r2SCAN predicts that S3Ta6Te [No. 38] (remark: doubtful: it includes the strain energy of another functional's geometry) has a formation energy per atom of -0.63 eV/atom. PBEsol predicts that Zr2VMn [R-3m] has a formation energy per atom of 0.09 eV/atom. PBEsol gives Cs3BS2O [Pm] a formation energy per atom of -1.37 eV/atom. optB88-vdW gives CHf3N3Ti [No. 25] (remark: doubtful: it includes the strain energy of another functional's geometry) a formation energy per atom of -1.86 eV/atom. HSE06 predicts that Cs2KRbS2 [P-4m2] has a formation energy per atom of -1.07 eV/atom. PBEsol predicts that CMo2N3Ti2 [No. 44] has a formation energy per atom of -0.98 eV/atom. LDA gives Ge3Si [No. 122] (remark: doubtful: it includes the strain energy of another functional's geometry) a formation energy per atom of 0.01 eV/atom. LDA gives Cd4SSe2Te [No. 25] a formation energy per atom of -0.51 eV/atom.